DFT results

Compound	Symmetry	Case	Functional	Remark	Result
Co3Si2	P-6m2	constrained to the Ru3Si2 lattice	LAK	-	calculated electronic band gap 0.0 eV
Ni4N	Pm-3m	-	DFT (PBEsol)	doubtful	density of states within about 0.2 eV of the Fermi energy 1.543 states/eV per atom; spin polarization ratio near the Fermi energy -45.29 %
ordered In0.75Ga0.25Se	P3m1	under uniaxial strain of +1.5% in the [1-100] direction	PBE+D3(BJ)	doubtful: the gap is so narrow that the bands may be inverted	m_e* 0.06 m₀
cubic perovskite SrNbO3	-	biaxially strained by -0.5% in the (001) plane	LDA+SOC	doubtful	density of states within about 0.2 eV of the Fermi energy 0.245 states/eV per atom
ordered Mg0.5Zn0.5O	P3m1	-	PW91	-	average volume per atom 12 Å3/atom
Li2TaNbO6	R-3	-0.8% biaxial strain in the (0001) plane	optB88-vdW	-	calculated electronic band gap 2.9 eV
tetragonal YOCl	P4/nmm	biaxially strained by +4.5% in the (110) plane	rVV10	-	calculated direct band gap 4.514 eV
Nb3TiO8	Cmmm	-	MACE-MPA-0 (machine-learned potential)	-	bulk elastic modulus 229 GPa